DFT results

1. AlCoGaSc4Zn (R3m): WC net magnetic moment 0.08 μB/atom
2. Ta2Mn3Au (P63/mmc): r2SCAN (remark: without LO-TO splitting) highest zone-center phonon frequency 330 cm-1
3. AgAl2Cu2Ni3 (Pmmm), using the Pt3AgCu2Al2 cell parameters: PBEsol density of states within about 0.2 eV of the Fermi level 0.480 states/eV per atom, shear modulus (Hill average) 39.12 GPa, Young's modulus (Hill average) 100.7 GPa, Poisson's ratio (Hill average) 0.287, longitudinal speed of sound in a polycrystal 4.337 km/s, transverse speed of sound in a polycrystal 2.372 km/s
4. Cd3ZnS4 (R-3m): WC volume 18.8 Å³/atom
5. W3Se4 (R-3): MACE-MPA-0 (machine-learned potential) elastic constant C44 23.66 GPa, Poisson's ratio (Hill average) 0.254, longitudinal speed of sound in a polycrystal 2.318 km/s, transverse speed of sound in a polycrystal 1.331 km/s, elastic Debye temperature 156.5 K
6. BeMgO4Zn2 (I-42m): HSE06 computed smallest direct gap 3.930 eV, hole mass (harmonic mean over directions) 0.915 m_e
7. Mn6STe5 (R3), uniaxially strained by -0.8% along [11-20]: r2SCAN volume 23.1 Å³/atom
8. CH3F (P21/c), at 2 GPa: rVV10 (remark: doubtful: the cells may differ in a second way, such as a distortion that only some of them made, so their differences needn't come from the stated change) computed smallest direct gap 6.843 eV
9. Co2PtAl4 (Imm2): PBEsol density of states within about 0.2 eV of the Fermi level 0.490 states/eV per atom
10. CoCu7 (Fm-3m): HSE06 (remark: not the ground state; doubtful) bulk modulus 127 GPa
11. Sr3CoBi2O9 (P-3m1): PBEsol formation energy -1.76 eV/atom
12. CdI2-type S2Si, +4.5% shear deformation between [0001] and [1-100]: PBEsol+D3(BJ) energy relative to the unstrained cell 1.991 meV/atom, shear stress 0.781 GPa
13. CdSSeSn (Pmm2), at 4 GPa: HSE06 computed band gap 0.00 eV
14. Na3Ag3As2 (R-3m): PBE0@PBE computed band gap 1.42 eV
15. InKSe (Cmcm): PET-MAD-S 1.6 (machine-learned potential) lowest optical phonon at the zone centre (negative if imaginary) 55.98 cm⁻¹
16. Cd3Hg2Se3Te2 (Cm): Stillinger-Weber (force field) bulk modulus 48 GPa